DFT results

At the r2SCAN, from the optical spectrum level, Hf2Zr2B2Cl3 (space group R3m) (wavelength: 633, thickness: 10) shows a Drude plasma energy ħω_p of 2.97 eV. According to r2SCAN+rVV10, from the optical spectrum, CaYS2 (space group R-3m, rhombohedral) has a Drude plasma energy ħω_p of 4.74 eV. According to r2SCAN, from the optical spectrum, TiAlB4 (space group P6/mmm, hexagonal) has a Drude plasma energy ħω_p of 5.34 eV. According to PBEsol, from the optical spectrum, SnNb2CCl2 (space group P-3m1, trigonal) (wavelength: 633, thickness: 10) has a Drude plasma energy ħω_p of 5.04 eV. According to PBE, from the optical spectrum, WRePt2 (space group P4/mmm, tetragonal) (wavelength: 633, thickness: 10) has a Drude plasma energy ħω_p of 5.53 eV. At the r2SCAN, from the optical spectrum level, PdAuAl4 (space group I41/amd) shows a Drude plasma energy ħω_p of 7.82 eV. At the r2SCAN, from the optical spectrum level, Li2ZnAl (space group Fm-3m, cubic) shows a Drude plasma energy ħω_p of 8.35 eV. At the r2SCAN, from the optical spectrum level, Na2Au (space group Pnma, orthorhombic) shows a Drude plasma energy ħω_p of 4.09 eV. At the r2SCAN, from the optical spectrum level, TiTaS4 (space group P2/m) shows a Drude plasma energy ħω_p of 3.43 eV. According to r2SCAN+rVV10, from the optical spectrum, Ti4O7 (space group C2/m) has a Drude plasma energy ħω_p of 2.19 eV. At the r2SCAN, from the optical spectrum level, ZrP (space group Fm-3m) shows a Drude plasma energy ħω_p of 6.69 eV. At the r2SCAN+rVV10, from the optical spectrum level, Y2C (space group Fd-3m, cubic) shows a Drude plasma energy ħω_p of 2.15 eV.